{"compound": "the second transition state in the aqueous cleavage of the Si-B bond of SiH2(OH)-BH3⁻ (a cluster model of boron-doped silicon) by NH2O⁻", "system": "3 further explicit waters, etchant at 1 mol/L, direct path with no adduct; at this point: Si-O forms and Si-B breaks", "method": "B3LYP-D4/C-PCM", "remark": "continuum solvation is poor at so high a charge", "length of the Si–B bond to the leaving group [Å]": 2.512, "magnitude of the imaginary wavenumber [cm-1]": 72, "incipient Si–O bond length [Å]": 3.158, "∠(incoming group···central atom–leaving group) [deg]": 145}